LaF3(0001), ligand transfer F* + B(CH3)3 → CH3* + BF(CH3)2, which hands CH3 to a top La atom (originally bonded to 9 F), 1.33 nm² cell / RPBE//r2SCAN+rVV10 (remark: not checked against measurements) / adsorption energy before reaction (negative if bound): 0.47 eV / reaction energy (from the separated reactants to the separated products): 1.52 eV / reaction energy (from the separated reactants to the adsorbed products, before desorption): 1.71 eV / desorption energy of the gaseous product: -0.19 eV
α-cristobalite SiO2(101) at a hydroxyl coverage of 4.9 nm⁻² (one OH per silanol Si), reaction O-H* + B(NMe2)3 → O-B(NMe2)2* + HNMe2 (first ligand exchange), 1.63 nm² supercell / HSE06-D3(BJ)//r2SCAN+rVV10 (remark: not checked against measurements) / adsorption energy before reaction (negative if bound): -0.81 eV / reaction energy (from the separated reactants to the separated products): -0.55 eV / reaction energy (from the separated reactants to the separated products, at the best site found): -0.77 eV / reaction energy (from the separated reactants to the adsorbed products, before desorption): -0.69 eV / desorption energy of the gaseous product: 0.13 eV
Cl-terminated (-111) surface of monoclinic HfO2 with 9.2 Cl atoms per nm², ligand transfer Cl* + Zn(CH3)2 → CH3* + ZnCl(CH3), which hands CH3 to a top Hf atom (originally bonded to 4 O and 3 Cl), 1.31 nm² surface cell / HSE06-D3(BJ)//r2SCAN+rVV10 (remark: not checked against measurements; includes the strain of a crowded layer) / adsorption energy before reaction (negative if bound): -0.48 eV / reaction energy (from the separated reactants to the separated products, in the surface's lowest form found): 0.47 eV
hydroxyl-covered (0001) face of hexagonal La2O3 with an areal density of 10.0 OH nm⁻², reaction O-AlEt2* + H2O → O-AlEt(OH)* + C2H6 (co-reactant's ligand exchange; following O-H* + AlEt3 → O-AlEt2* + C2H6; the grafted Al is bonded to one O and one OH of the surface), 1.20 nm² surface cell / HSE06-D3(BJ)//r2SCAN+rVV10 (remark: not checked against measurements) / adsorption energy before reaction (negative if bound): -0.73 eV / reaction energy (from the separated reactants to the separated products): -1.20 eV / reaction energy (from the separated reactants to the separated products, at the best site found): -1.84 eV / reaction energy (from the separated reactants to the adsorbed products, before desorption): -1.62 eV / desorption energy of the gaseous product: 0.42 eV
clean (001) surface of germanium with 2×1 periodicity, reaction SiH2I2(g) → SiH2I* + I* (dissociative adsorption; the two halves go to facing atoms of two dimer rows) at whichever two nearby dimer atoms give the lowest path (bare Ge and bare Ge), 2.56 nm² surface cell / HSE06-D3(BJ)//r2SCAN+rVV10 (remark: not checked against measurements) / adsorption energy before reaction (negative if bound): -1.02 eV / reaction energy (from the separated reactants to the product): -2.27 eV / reaction energy (from the separated reactants to the product, at the best site found): -2.61 eV
otherwise H-terminated Si(001)-(2×1), reaction GeH3Cl(g) → GeH3* + Cl* (dissociative adsorption) at neighbouring atoms of two dimers in one row (bare Si and bare Si), 2.36 nm² surface cell / rev-vdW-DF2//r2SCAN+rVV10 (remark: not checked against measurements) / adsorption energy before reaction (negative if bound): -0.62 eV / reaction energy (from the separated reactants to the product): -2.92 eV
bare wurtzite ZnO(10-10), reaction SiH2Cl2 → SiH2Cl* + Cl* (dissociative adsorption), 1.34 nm² supercell / rev-vdW-DF2//r2SCAN+rVV10 (remark: not checked against measurements; includes a rearrangement of the surface) / adsorption energy before reaction (negative if bound): -2.41 eV
hydrogen-passivated Si0.5Ge0.5(100)-2×1 surface with a single H bonded to every dimer atom, etch step (*Ge)2(*SiH)Ge• + CH3Cl(g) → (*Ge)2(*SiH)GeCl + CH3(g) (the dangling bond taking Cl from CH3Cl), 1.22 nm² surface cell / HSE06-D3(BJ)//r2SCAN+rVV10 with a ωB97M-V cluster correction (remark: not checked against measurements; one random arrangement of the alloy) / adsorption energy before reaction (negative if bound): -0.28 eV / reaction energy (from the separated reactants to the separated products): -0.01 eV / reaction energy (from the separated reactants to the adsorbed products, before desorption): -0.06 eV / desorption energy of the gaseous product: 0.05 eV
β-ZrF4(100), ligand transfer F* + Ga(NMe2)3 → NMe2* + GaF(NMe2)2, which hands NMe2 to a top Zr atom (originally bonded to 6 F), 1.54 nm² cell / rev-vdW-DF2//r2SCAN+rVV10 (remark: not checked against measurements) / adsorption energy before reaction (negative if bound): -1.52 eV / reaction energy (from the separated reactants to the separated products): -0.05 eV / reaction energy (from the separated reactants to the adsorbed products, before desorption): -0.99 eV / desorption energy of the gaseous product: 0.94 eV
rutile TiO2 (110) with no adsorbates, reaction H2S → SH* + H* (dissociative adsorption), 1.15 nm² surface cell / r2SCAN+rVV10 (remark: not checked against measurements; sensitive to the slab's thickness) / adsorption energy before reaction (negative if bound): -0.82 eV / reaction energy (from the separated reactants to the product): -1.01 eV
otherwise clean AlN(10-10) surface, reaction Ga(C2H5)3(g) + NH2* → NH(Ga(C2H5)2)* + C2H6(g) (exchange with a surface group; the two bonds swap partners) at a surface Al atom, neighbouring N capped by H, 1.23 nm² simulation cell / ωB97M-V//r2SCAN+rVV10 (remark: not checked against measurements) / adsorption energy before reaction (negative if bound): -2.20 eV / reaction energy (from the separated reactants to the separated products): -1.72 eV / reaction energy (from the separated reactants to the adsorbed products, before desorption): -2.01 eV / desorption energy of the gaseous product: 0.29 eV
(0001) face of beta-Si3N4 bearing 6.0 fluorine atoms and 6.0 NH groups per square nanometer, etch step (*N)SiF3 + H(g) → *N• + SiHF3(g) (H• breaking the last Si-N back bond, from the Si side; once the site has reacted with 2 HF), 1.50 nm² surface cell / r2SCAN+rVV10 (remark: not checked against measurements) / adsorption energy before reaction (negative if bound): -0.08 eV / reaction energy (from the separated reactants to the separated products): 0.76 eV / reaction energy (from the separated reactants to the adsorbed products, before desorption): 0.34 eV / desorption energy of the gaseous product: 0.43 eV
clean (100) surface of TiN, reaction CoCp2 → Co(C5H5)* + C5H5* (dissociative adsorption), 1.16 nm² surface cell / rev-vdW-DF2//r2SCAN+rVV10 (remark: not checked against measurements; its electronic state is in doubt) / adsorption energy before reaction (negative if bound): -0.79 eV / reaction energy (from the separated reactants to the product): -1.82 eV
bare GaAs(001)-c(4×4) (β structure), reaction CCl4(g) → CCl3* + Cl* (dissociative adsorption) at the two atoms of one dimer (bare As and bare As), dimer at the centre of its block, simulation cell of 1.28 nm² / RPBE//r2SCAN+rVV10 (remark: not checked against measurements) / adsorption energy before reaction (negative if bound): 0.23 eV / reaction energy (from the separated reactants to the product): 0.89 eV
OH-terminated amorphous InGaZnO4 (6.9 OH/nm²), reaction O-SiH2Cl* + H2O → O-SiH2(OH)* + HCl (co-reactant's ligand exchange; following O-H* + SiH2Cl2 → O-SiH2Cl* + HCl; the grafted Si is bonded to one O of the surface), 1.16 nm² surface cell / ωB97M-V//r2SCAN+rVV10 (remark: not checked against measurements; one patch of a glass that a learned potential made) / adsorption energy before reaction (negative if bound): -0.71 eV / reaction energy (from the separated reactants to the separated products, at the best site found): -0.11 eV
H-covered Ge(001)-2×1, reaction SiH4(g) + H* → SiH3* + H2(g) (exchange with a surface group; the molecule's Si atom gives one of its own H atoms to the leaving group, and takes the surface's) at a surface Sn atom next to Ge, 2.56 nm² cell / rev-vdW-DF2//r2SCAN+rVV10 (remark: not checked against measurements) / adsorption energy before reaction (negative if bound): -0.19 eV / reaction energy (from the separated reactants to the separated products): -0.38 eV / reaction energy (from the separated reactants to the adsorbed products, before desorption): -0.42 eV / desorption energy of the gaseous product: 0.05 eV
clean (11-20) surface of 4H-SiC, etch step COF2(g) → CO (on 1 C) + 2 F (each on 1 Si) (COF2 breaking its C-F bond), 1.07 nm² surface cell / HSE06-D3(BJ)//r2SCAN+rVV10 (remark: not checked against measurements) / adsorption energy before reaction (negative if bound): -0.34 eV / reaction energy (from the separated reactants to the product): -4.67 eV
(100) facet of LiF, ligand transfer F* + B(CH3)3 → CH3* + BF(CH3)2, which hands CH3 to a top Li atom (originally bonded to 5 F), 1.18 nm² surface cell / RPBE//r2SCAN+rVV10 (remark: not checked against measurements) / adsorption energy before reaction (negative if bound): 0.35 eV
diamond(100)-(2×1) with 1 H per dimer carbon (2 per dimer), etch step (*C)2(*CH)CH + HCl(g) → (*C)(*CH)CHCl + *CH (HCl breaking the C-C back bond), 1.01 nm² surface cell / rev-vdW-DF2//r2SCAN+rVV10 (remark: not checked against measurements) / adsorption energy before reaction (negative if bound): -0.13 eV / reaction energy (from the separated reactants to the product): 3.35 eV / reaction energy (from the separated reactants to the product, at the best site found): 3.27 eV
hydroxylated bixbyite In2O3(111) with 3.4 bridging OH/nm², reaction O-H* + InI3 → O-InI2* + HI (first ligand exchange), 1.78 nm² surface cell / RPBE//r2SCAN+rVV10 (remark: not checked against measurements) / adsorption energy before reaction (negative if bound): -0.74 eV / reaction energy (from the separated reactants to the separated products): 0.78 eV / reaction energy (from the separated reactants to the separated products, at the best site found): 0.41 eV
clean (110) surface of InP, reaction SiH3(NiPr2) → SiH3* + NiPr2* (dissociative adsorption), 1.47 nm² surface cell / HSE06-D3(BJ)//r2SCAN+rVV10 (remark: not checked against measurements) / adsorption energy before reaction (negative if bound): -1.04 eV / reaction energy (from the separated reactants to the product): -0.64 eV / reaction energy (from the separated reactants to the product, at the best site found): -0.75 eV